Q: What does r²SCAN+rVV10 give for Ta₂Sb₂S₇ [Imm2, #44] (evaluated at temperature T = 600 K)?
A: The lattice thermal conductivity κ_L of an individual 100 nm crystallite along the a axis is 2.2 W/mK, the b-axis κ_ph within one 100 nm crystallite is 0.78 W/mK and the κ_L ∥ c (within one 100 nm grain) is 0.29 W/mK.

Q: What does r2SCAN meta-GGA give for Al₂NiS₄ [P4₁22, #91] (evaluated at temperature T = 300 K)?
A: The frequency below which phonons contribute 50% of κ_L is 60 cm^-1 and the frequency below which phonons contribute 90% of κ_L is 117 cm^-1.